crystal & symmetry & theory & VB spin splitting [meV] & valence-band spin-splitting coefficient α [eV Å] & spin splitting Δ_CB [meV] & conduction band spin splitting parameter α_c [eV Å] \\
\hline
RbPdVS4 & No. 140 & r²SCAN + SOC & 0.00 & 0.00 & 0.00 & 0.00 \\
C12H15N5O3 & No. 2 & r²SCAN + SOC & 0.00 & 0.00 & 0.00 & 0.00 \\